With SCAN, we obtain for Au$_{3}$RhTiHf (space group #99) a reflectance R at λ = 589 nm of 50.59 %, a 589 nm refractive index of 4.213, a 589 nm extinction coefficient of 2.633, a 193 nm refractive index of 1.555 and a 193 nm extinction coefficient of 2.328.
Calculations on Mn$_{2}$WGe (space group #123) (+2.25% biaxial strain in (001), no Poisson relaxation) with PBEsol yield a reflectance R at λ = 589 nm of 61.08 %, a 589 nm refractive index of 3.619, a 589 nm extinction coefficient of 3.983, a 193 nm refractive index of 1.502 and a 193 nm extinction coefficient of 2.786.
Calculations on MnCd$_{3}$S$_{3}$Se (space group #123) with PBEsol (remark: not the ground state) yield a reflectance R at λ = 589 nm of 32.26 %, a 589 nm refractive index of 3.553, a 193 nm refractive index of 1.388 and a 193 nm extinction coefficient of 1.889.
With HSE06+BSE, we obtain for zinc-blende MgSe (space group F-43m) (+1.5% biaxial strain in the (001) plane) a reflectance R at λ = 589 nm of 17.73 % and a 589 nm refractive index of 2.454. When unstrained MgSe (rock salt, Fm-3m) is measured, the refractive index is 2.44 (at 589 nm).
Calculations on MgCd$_{3}$S$_{3}$Te (space group #38) with PBEsol yield a reflectance R at λ = 589 nm of 30.55 %, a 589 nm refractive index of 3.442, a 589 nm extinction coefficient of 0.307, a 193 nm refractive index of 1.576 and a 193 nm extinction coefficient of 2.091.
Calculations on Ga4S2Se3Te (space group Pm) with r2SCAN+D3(BJ) yield a reflectance R at λ = 589 nm of 28.08 %, a 589 nm refractive index of 3.175, a 589 nm extinction coefficient of 0.477, a 193 nm refractive index of 2.168 and a 193 nm extinction coefficient of 2.335.
With rev-vdW-DF2, we obtain for Ti$_{4}$S$_{2}$Se$_{5}$Te (space group #156) a reflectance R at λ = 589 nm of 34.66 %, a 589 nm refractive index of 2.561, a 589 nm extinction coefficient of 1.731, a 193 nm refractive index of 1.085 and a 193 nm extinction coefficient of 1.495.
Calculations on Pt$_{4}$RhFe (space group #38) (at the lattice parameters of FeRhNi$_{4}$) with PBEsol yield a reflectance R at λ = 589 nm of 73.25 %, a 589 nm refractive index of 2.946, a 589 nm extinction coefficient of 5.338, a 193 nm refractive index of 1.155 and a 193 nm extinction coefficient of 2.325.
Calculations on Nb$_{3}$TiO$_{8}$ (space group #164) with r2SCAN+D3(BJ) yield a reflectance R at λ = 589 nm of 4.753 %, a 589 nm refractive index of 1.557, a 589 nm extinction coefficient of 0.014, a 193 nm refractive index of 2.072 and a 193 nm extinction coefficient of 1.068.
With PBEsol, we obtain for GaLu$_{4}$Cd$_{3}$ (space group #123) a reflectance R at λ = 589 nm of 57.56 %, a 589 nm refractive index of 2.566, a 589 nm extinction coefficient of 3.386, a 193 nm refractive index of 1.547 and a 193 nm extinction coefficient of 2.001.
With MS-B86bl, we obtain for CrNb$_{3}$C$_{2}$N$_{2}$ (space group #156) (at the lattice parameters of Nb$_{3}$MoC$_{2}$N$_{2}$) a reflectance R at λ = 589 nm of 44.95 %, a 589 nm refractive index of 3.684, a 589 nm extinction coefficient of 2.197, a 193 nm refractive index of 1.895 and a 193 nm extinction coefficient of 2.327.
Calculations on Ta3Ir2PdGaAl2 (space group Amm2) with r2SCAN yield a reflectance R at λ = 589 nm of 52.56 %, a 589 nm refractive index of 4.002, a 589 nm extinction coefficient of 2.954, a 193 nm refractive index of 1.629 and a 193 nm extinction coefficient of 2.586.
Calculations on Cu3Sn (space group P63/mmc) with PBEsol yield a reflectance R at λ = 589 nm of 64.28 %, a 589 nm refractive index of 2.827, a 589 nm extinction coefficient of 4.125, a 193 nm refractive index of 1.144 and a 193 nm extinction coefficient of 2.166.
Calculations on V2Ni7 (space group C2/m) (on the lattice of Ta2Ni7) with r2SCAN yield a reflectance R at λ = 589 nm of 69.51 %, a 589 nm refractive index of 3.067, a 589 nm extinction coefficient of 4.867, a 193 nm refractive index of 1.147 and a 193 nm extinction coefficient of 2.148.
With r2SCAN, we obtain for Hf2RhCu3 (space group P4mm) a reflectance R at λ = 589 nm of 44.90 %, a 589 nm refractive index of 3.757, a 589 nm extinction coefficient of 2.155, a 193 nm refractive index of 1.446 and a 193 nm extinction coefficient of 2.419.
With r2SCAN, we obtain for In$_{5}$FeY (space group #123) (remark: not the ground state) a reflectance R at λ = 589 nm of 60.32 %, a 589 nm refractive index of 3.472, a 589 nm extinction coefficient of 3.873, a 193 nm refractive index of 0.728 and a 193 nm extinction coefficient of 2.216.
Calculations on GaHgIr$_{2}$ (space group #225) with r2SCAN (remark: doubtful) yield a reflectance R at λ = 589 nm of 45.93 %, a 589 nm refractive index of 2.895 and a 589 nm extinction coefficient of 2.499.
With PBEsol, we obtain for Ti$_{2}$VSi$_{3}$C$_{6}$ (space group #156) (+2% [11$\bar{2}$0] uniaxial strain) a reflectance R at λ = 589 nm of 42.72 %, a 589 nm refractive index of 4.265, a 589 nm extinction coefficient of 1.436, a 193 nm refractive index of 1.957 and a 193 nm extinction coefficient of 1.737.
Calculations on InPt$_{2}$Ti$_{2}$ (space group #127) with LAK yield a reflectance R at λ = 589 nm of 55.80 %, a 589 nm extinction coefficient of 3.380, a 193 nm refractive index of 1.198 and a 193 nm extinction coefficient of 2.470.
Calculations on NiCuYBaO$_{5}$ (space group #99) with revTPSS yield a reflectance R at λ = 589 nm of 42.07 %, a 589 nm refractive index of 1.338, a 589 nm extinction coefficient of 1.942, a 193 nm refractive index of 2.037 and a 193 nm extinction coefficient of 0.675.
With r2SCAN, we obtain for A15 Nb$_{3}$Si (space group #223) (under biaxial strain of +1.2% in the (111) plane) a reflectance R at λ = 589 nm of 57.63 %, a 589 nm refractive index of 3.779, a 589 nm extinction coefficient of 3.583, a 193 nm refractive index of 1.901 and a 193 nm extinction coefficient of 2.453.
With r2SCAN, we obtain for Cr4NiGaC2 (space group P-6m2) (+0.75% uniaxial strain along [11-20]) a reflectance R at λ = 589 nm of 59.88 %, a 589 nm refractive index of 3.296, a 589 nm extinction coefficient of 3.795, a 193 nm refractive index of 1.829 and a 193 nm extinction coefficient of 2.938.
Calculations on Sn$_{2}$Hg$_{2}$S$_{3}$Te (space group #99) with PBEsol yield a reflectance R at λ = 589 nm of 51.34 %, a 589 nm refractive index of 3.766, a 589 nm extinction coefficient of 2.870, a 193 nm refractive index of 1.147 and a 193 nm extinction coefficient of 1.658.
With DD-PBE0, we obtain for tetragonal Na2MnSnSe4 (space group I-4) a reflectance R at λ = 589 nm of 25.97 %, a 589 nm refractive index of 3.060, a 589 nm extinction coefficient of 0.223, a 193 nm refractive index of 2.150 and a 193 nm extinction coefficient of 1.643.
Calculations on YCuCoP2 (space group I-4m2) with PBEsol yield a reflectance R at λ = 589 nm of 48.69 %, a 589 nm refractive index of 2.695, a 589 nm extinction coefficient of 2.712, a 193 nm refractive index of 2.202 and a 193 nm extinction coefficient of 2.195.
With r2SCAN, we obtain for HgRb$_{2}$F$_{6}$ (space group #225) a reflectance R at λ = 589 nm of 16.50 %, a 589 nm refractive index of 1.516, a 193 nm refractive index of 1.463 and a 193 nm extinction coefficient of 0.006.
With r2SCAN, we obtain for Co$_{5}$IrMo$_{2}$ (space group #38) a reflectance R at λ = 589 nm of 67.81 % and a 193 nm refractive index of 0.957.
With r2SCAN, we obtain for HfPd4Sn3 (space group R-3m) a reflectance R at λ = 589 nm of 49.55 %, a 589 nm refractive index of 3.550, a 589 nm extinction coefficient of 2.728 and a 193 nm extinction coefficient of 2.323.
Calculations on Al$_{5}$Co$_{2}$Ta (space group #139) (P = 6 GPa) with LDA yield a reflectance R at λ = 589 nm of 55.67 %, a 589 nm refractive index of 3.677, a 589 nm extinction coefficient of 3.362, a 193 nm refractive index of 1.703 and a 193 nm extinction coefficient of 2.586.
With PBEsol, we obtain for InPt$_{6}$Mn (space group #123) (shear strain of +5.4% between the [110] and [001] directions) a reflectance R at λ = 589 nm of 62.98 %, a 589 nm refractive index of 3.815, a 589 nm extinction coefficient of 4.247, a 193 nm refractive index of 1.776 and a 193 nm extinction coefficient of 1.729.
With PBEsol, we obtain for Ag3CuBr8 (space group R-3m) (at 1 GPa) a reflectance R at λ = 589 nm of 29.87 %, a 589 nm refractive index of 1.225, a 589 nm extinction coefficient of 1.427, a 193 nm refractive index of 2.316 and a 193 nm extinction coefficient of 1.051.
Calculations on LaMg$_{5}$ (space group #123) with PBEsol yield a reflectance R at λ = 589 nm of 78.91 %, a 589 nm refractive index of 1.715, a 589 nm extinction coefficient of 5.016, a 193 nm refractive index of 0.286 and a 193 nm extinction coefficient of 1.388.